We ran ωB97X-D3(BJ) on the reaction of SiCl(CH3)3 with HBr to form SiBr(CH3)3 and HCl in the gas phase and found that its d(Si–Br) of the new bond in the first product is 2.24 Å, its Si–Br Mayer bond order in the first product (new bond) is 1.06, its net atomic charge of Si in the first product by Hirshfeld partitioning is 0.37 e, its H-Cl bond length in the second product (bond formed by the reaction) is 1.28 Å and its MBO of the newly formed H–Cl bond in product 2 is 0.99.